{"compound": "KLiO2", "space_group": "P63/mmc", "method": "DFT (LDA)", "m_e* [m_e]": 0.87}
{"compound": "ordered Cd0.25Zn0.75S", "space_group": "P3m1, trigonal", "system": "-2.4% strain applied along the [1-100] axis", "method": "DFT-r2SCAN", "m_e* [m_e]": 0.19}
{"compound": "Al6 As7 Ga1", "space_group": "R3m, rhombohedral", "system": "+3.38% shear deformation between [0001] and [1-100]", "method": "DFT-PBE", "m_e* [m_e]": 0.09}
{"compound": "YSc2In2N5", "space_group": "R-3m", "method": "RPBE", "m_e* [m_e]": 0.59}